First-principles data

bare Ru(0001), reaction C5H7O2* + NH3 → Hacac + NH2* at a full inhibitor layer of acetylacetone (enol) (bound by Hacac → C5H7O2* + ½ H2; 2.5 per nm²), 1.57 nm² cell, gas at 10 Pa by transition-state theory on r2SCAN+rVV10 (remark: this method missed its lab check on layers' densities and losses; a higher saddle may lie on the way; the loss may only thin the layer) => log10 of the net rate per site in s⁻¹, ignoring competing reactions (150 °C) -6.6, log10 of the net rate per site in s⁻¹, ignoring competing reactions (250 °C) -5.1, log10 of the net rate per site in s⁻¹, ignoring competing reactions (350 °C) -4.0, log10 of the net rate per site in s⁻¹, ignoring competing reactions (450 °C) -3.3
HF on the siloxane-terminated α-quartz SiO2(0001) surface, molecular adsorption, coverage 0.70 nm⁻² by RPBE-D3//r2SCAN+rVV10 (remark: not checked against measurements) => adsorption energy (negative if bound) -0.22 eV
gaseous In(OMe), name: methoxoindium by ωB97X-D3(BJ) => In-O distance 2.006 Å
AuAl2 [Fm-3m], fluorite-type structure, in shear on (001) along [100], other stresses relaxed by DFT-r2SCAN (remark: the structure may change to another form before the highest stress) => volume change (at 14.9% shear strain) -0.9 %, volume change (at 15.8% shear strain) -1.0 %, volume change (at 17.5% shear strain) -1.4 %, volume change (at 21% shear strain) -2.2 %, volume change (at 23.2% shear strain) -2.7 %, volume change (at 24.5% shear strain) -2.9 %
the reaction TiBr* + H* → Ti* + HBr* on Si-terminated TiSi(210) (axes b < c < a) by harmonic transition-state theory on r2SCAN+rVV10//rev-vdW-DF2 (remark: the same calculation in rev-vdW-DF2 missed its lab check on barriers; no saddle, and the path may rise further) => log10 of the forward rate constant in s⁻¹ (200 °C, per site at unit coverages) -13.0, log10 of the forward rate constant in s⁻¹ (300 °C, per site at unit coverages) -8.2, log10 of the forward rate constant in s⁻¹ (400 °C, per site at unit coverages) -4.8, log10 of the backward rate constant in s⁻¹ (300 °C, per site at unit coverages) 12.7
an O vacancy near the interface of amorphous HfO2 on amorphous InGaZn4O7, 0.9 Å into the amorphous InGaZn4O7 from interface 2, total charge +1, reaction: H in the O vacancy → the vacancy + H on a nearby anion by r2SCAN + transition-state theory with a kT/h prefactor (remark: one path at one site in one model; an end point may not be fully relaxed; not checked against measurements) => log10 of the zero-point-corrected forward rate per second (at 125 °C) -0.3, log10 of the zero-point-corrected forward rate per second (at 400 °C) 5.3, log10 of the zero-point-corrected reverse rate per second (at 125 °C) 0.0, log10 of the zero-point-corrected reverse rate per second (at 400 °C) 5.5
the reaction CH2NH* → CH2N* + H* on Si-terminated Mo5Si3(110) by RPBE//rev-vdW-DF2 => activation barrier from the adsorbed reactant 1.54 eV, energy of the transition state relative to the gas-phase reactant 0.16 eV
C2H2* → CHC* + H* on W(110) by r2SCAN+rVV10//rev-vdW-DF2 (remark: the same calculation in rev-vdW-DF2 missed its lab check) => activation barrier from the adsorbed reactant 1.22 eV, energy of the transition state relative to the gas-phase reactant -3.80 eV